First-principles data

When TaRhNi<sub>2</sub> in P4/mmm, No. 123 is calculated with HSE06, the c<sub>13</sub> is 183.1 GPa, the c<sub>33</sub> is 367.8 GPa, the c<sub>44</sub> is 148.9 GPa, the ν (Hill average) is 0.292, the v<sub>L</sub> (polycrystal) is 5.692 km/s and the v<sub>t</sub> (polycrystal) is 3.084 km/s.

When Au<sub>2</sub>WS<sub>4</sub> in I-42m, No. 121 is calculated with rev-vdW-DF2, the c<sub>13</sub> is 14.10 GPa, the c<sub>33</sub> is 25.61 GPa, the c<sub>44</sub> is 13.30 GPa and the ν (Hill average) is 0.241.

When Sn2SiGeO8 in I-4m2 is calculated with PBEsol, the c<sub>13</sub> is 137.9 GPa, the c<sub>33</sub> is 424.7 GPa, the c<sub>44</sub> is 73.61 GPa, the ν (Hill average) is 0.319, the v<sub>L</sub> (polycrystal) is 7.255 km/s and the v<sub>t</sub> (polycrystal) is 3.743 km/s.

When ZrTa<sub>2</sub>Fe<sub>3</sub> in P4/mmm, No. 123 is calculated with PBEsol, the c<sub>13</sub> is 154.3 GPa, the c<sub>33</sub> is 288.1 GPa, the c<sub>44</sub> is 54.52 GPa, the highest spin moment of any atom is 0.881 μ_B, the spin-orbit-induced magnetic anisotropy energy (positive for an easy axis) is -0.046 meV/atom and the K<sub>MCA</sub> (> 0 for an easy axis) is -0.508 MJ/m³.

We ran GAM on Sr5PbS6 in P-31m and found that its c<sub>13</sub> is 20.71 GPa, its c<sub>33</sub> is 108.4 GPa, its c<sub>44</sub> is 25.47 GPa, its ν (Hill average) is 0.247, its v<sub>L</sub> (polycrystal) is 4.541 km/s and its v<sub>t</sub> (polycrystal) is 2.634 km/s.

We ran r²SCAN on Cs3NbO4 in I-42m and found that its c<sub>13</sub> is 25.25 GPa, its c<sub>33</sub> is 36.08 GPa, its c<sub>44</sub> is 5.54 GPa, its ν (Hill average) is 0.404, its v<sub>L</sub> (polycrystal) is 2.954 km/s and its v<sub>t</sub> (polycrystal) is 1.185 km/s.

When SrVNiAs<sub>2</sub> in I-4m2, No. 119 is calculated with r²SCAN, the c<sub>13</sub> is 50.36 GPa, the c<sub>33</sub> is 84.67 GPa, the c<sub>44</sub> is 24.50 GPa, the highest spin moment of any atom is 1.547 μ_B, the ν (Hill average) is 0.301 and the v<sub>L</sub> (polycrystal) is 4.396 km/s.

When CsMg<sub>4</sub>SbBi<sub>2</sub> in P4/mmm, No. 123 is calculated with PBEsol, the c<sub>13</sub> is 11.32 GPa, the c<sub>33</sub> is 30.02 GPa, the c<sub>44</sub> is 11.72 GPa, the ν (Hill average) is 0.228, the v<sub>L</sub> (polycrystal) is 2.916 km/s and the v<sub>t</sub> (polycrystal) is 1.730 km/s.